Simulation summary

MACE-MPA-0 (machine-learned potential) run on RuRhAgAl [F-43m], Mn dopant on a Ru site, 1 of 8 replaced finished: substitution energy = -0.69 eV
PBE run on half-Heusler TiPtGe [F-43m], In substituting for Ge, 1 in 8 finished: substitution energy = 1.19 eV
PBE run on Ge5Si7 [P3m1], Ga dopant on a Si site (site 6 of 7), 1 of 21 replaced finished: substitution energy = 0.25 eV
LDA run on Sn2Si4C5Ge [Pm], In dopant on a Sn site (4-fold site), 1 of 4 replaced (remark: doubtful: it includes the strain energy of another functional's geometry) finished: substitution energy = -0.28 eV
LDA run on In2GaAl2Sb5 [Cm], Sn dopant on an In site, 1 of 6 replaced (remark: doubtful: it includes the strain energy of another functional's geometry) finished: substitution energy = 0.85 eV
PBE run on Mg2SSe [P3m1], P dopant on a Se site (site 1 of 2), 1 of 8 replaced finished: substitution energy = 2.84 eV
PBE run on Ta2AsP [Imm2], Se dopant on a P site, 1 of 9 replaced finished: substitution energy = 1.03 eV
PET-OMat-S (machine-learned potential) run on CoAgAl2 [P4/mmm], Zn dopant on an Al site, 1 of 16 replaced finished: substitution energy = 0.45 eV
PBEsol run on Hf2ZrTiN4 [I4/mmm], C dopant on a N site (next to 2 Hf, 2 Ti and 2 Zr), 1 of 16 replaced finished: substitution energy = 1.67 eV
r2SCAN+D3(BJ) run on ThAu2Al2 [Cmme], Cu dopant on an Au site (5-fold site), 1 of 12 replaced finished: substitution energy = 0.98 eV
MACE-MPA-0 (machine-learned potential) run on HfSnS4 [P3m1], Cl substituting for S (site 3 of 4), 1 in 16 (remark: doubtful: it includes the strain energy of another functional's geometry) finished: substitution energy = -0.35 eV
PBE run on Hf2GeSiO8 [I-4], Zr dopant on a Hf site (site 1 of 2), 1 of 4 replaced (remark: doubtful) finished: substitution energy = 0.05 eV